aragonite-type LaBO3, (101) face, outermost layer 2 O, subsurface La, from the bulk band edges by HSE06 → E_vac − E_CBM 0.0 eV
cubic ordered Mg0.25Cd0.75O (P-43m), oxygen vacancy by r2SCAN with HSE06 band edges (remark: further charges may be stable) → emission FWHM at 300 K for hole capture in charge state 0 0.36 eV
barium monoferrite (Fe2BaS4) (I4/m), (100) face, outermost layer S, subsurface S and BaFe2 by r²SCAN → on-site magnetic moment μ of the outermost Fe atoms 3.22 μ_B
corundum-type In2O3, zinc atom occupying an indium lattice site, in the growth that favours it most by r2SCAN with HSE06 band edges → E_form (EF at midgap) 1.90 eV
monoclinic NiW2P3 (C2/m), (001) face, outermost layer a half layer of P, subsurface P and W by r²SCAN → electron work function 4.7 eV
monoclinic GaInCu2Te2Se2 (C2), tellurium vacancy by r2SCAN+rVV10 with HSE06 band edges (remark: further charges may be stable) → number of unpaired spins in charge state +2 0.00, number of unpaired spins in charge state -1 1, number of unpaired spins in charge state -2 0.00
trigonal PdAs2O6 (P-31m), (10-10) face, outermost layer 2 O, subsurface As by r²SCAN → surface energy γ 1.2 J/m²
monoclinic TiMgLa2O6 (P2_1/c), titanium on the magnesium site, in the growth that favours it most by r2SCAN with HSE06 band edges → E_form (EF at midgap) -2.99 eV
orthorhombic Sn2BF7 (Pnma), (001) face, outermost layer Sn, subsurface F by r2SCAN+rVV10 → isotropic part of the surface stress tensor (positive for tension) 0.1 N/m
monoclinic RhSbAs (P2_1/c), sulfur atom occupying an arsenic lattice site, in the growth that favours it most by r2SCAN with HSE06 band edges (remark: further charges may be stable) → defect formation energy at the valence band maximum (q = +1) 0.03 eV, defect formation energy at the valence band maximum (q = 0) 0.61 eV
rhombohedral ordered Mg0.5Cd0.5Te (R3m), lithium atom occupying a cadmium lattice site, in the growth that favours it most by r2SCAN+rVV10 with HSE06 band edges → defect formation energy at the valence band maximum (q = +1) 1.32 eV, defect formation energy at the valence band maximum (q = 0) 1.22 eV, defect formation energy at the valence band maximum (q = -1) 1.33 eV
orthorhombic Sn2RhLa (Cmcm), dilute Ba impurity by r²SCAN (remark: it replaces La; with a chemical potential of -1.98 eV for the replaced atom) → E_sol relative to the pure solute element -1.26 eV